Calculated properties

DFT-r2SCAN predicts that the In3Mo/a-SiO2 interface (remark: a learned potential made the glass) has an effective work function of 4.179 eV, a work function of the separated electrode of 4.124 eV and an unrelaxed work of adhesion of 0.081 J m⁻².
DFT-r2SCAN gives the largely disordered AlZn/a-Al2O3 interface, with 2 O/nm² at the interface (remark: a learned potential made the glass; this method failed its lab check) an effective work function of 3.797 eV.